Simulation summary

When the band of the Ge-H stretch of GeH bonded to Ge and two Si (one mode per cell) at the reacting site after the step SiH4(g) → SiH3* + H* (at two bonded surface atoms (bare Ge and bare Ge)) on otherwise H-covered Si(110) (1.3 nm² cell) is calculated with r²SCAN+rVV10 (remark: not checked against measurements; this method's intensities are noisy on Si and Ge, and weak ones by twofold or more; the product may have lower forms), the surface-normal component of the infrared intensity per cell is 12 km/mol.
When the reactant complex of the gas-phase oxidative addition Ru(C2H5)Cp(CO) + NH3 → RuH(C2H5)(NH2)Cp(CO) (singlet state) is calculated with r²SCAN-D4//ωB97X-D3(BJ) (remark: not checked against measurements), the ΔH(298 K) relative to separated reactants is -50.1 kJ mol⁻¹.
We ran PW6B95-D3(BJ)//ωB97X-D3(BJ) on the reactant complex of the gas-phase oxidative addition RhCl(CO)2 + SiH2Cl2 → Rh(SiH2Cl)Cl2(CO)2 (singlet) (remark: not checked against measurements) and found that its ΔH(298 K) relative to separated reactants is -74.4 kJ mol⁻¹.
When an unsupported (112) film with a thickness of 0.45 nm, made of niobium arsenide (NbAs) (I4_1md) (thickness: 4 atomic layers, surfaces: nonequivalent, top termination: Nb, temperature: 300 K, current direction: [11-1]) is calculated with PBEsol + non-self-consistent spin-orbit coupling on rescaled r²SCAN geometries (remark: not checked against measurements), the width-normalised ballistic conductance for a chemical potential shift of -0.2 eV is 2.99 G₀/nm, the width-normalised ballistic conductance for a chemical potential shift of -0.1 eV is 1.53 G₀/nm, the width-normalised ballistic conductance for a chemical potential shift of +0.1 eV is 1.03 G₀/nm and the width-normalised ballistic conductance for a chemical potential shift of +0.2 eV is 2.08 G₀/nm.